1. BaPbAlTaO6 [F-43m]: PBEsol bulk modulus B0 182 GPa
2. Hf₂V₂CN₃ [C2/m, #12], (010) slab, t_film = 6.1 Å: r²SCAN vacuum work function 3.57 eV
3. SbAsTa₂O₈ [P1, #1]: PBEsol calculated bandgap 2.35 eV
4. InGa₂Al₃N₆ [Cm, #8], V_Ga[0] (site 1 of 2), 36-atom supercell: PBE average nearest-neighbor outward relaxation at the defect site 0.204 Å, displacement d_max of the most displaced host atom 0.285 Å
5. Zr₂CSi [Pmc2₁, #26]: MACE-MPA-0 (machine-learned potential) enthalpy of formation -0.41 eV/atom
6. PtSTe [P3m1, #156], sheet, 1 ML: PBE (remark: doubtful) ionization energy 4.67 eV
7. GaAl₂Sb₂As [Imm2, #44], (100) slab, t_film = 6.4 Å: r2SCAN+D3(BJ) (remark: doubtful: it includes the strain energy of another functional's geometry) surface energy 0.80 J/m²
8. Al₃GaP₄ [Cm, #8]: PET-MAD-S 1.6 (machine-learned potential) V/N 20.5 Å³ per atom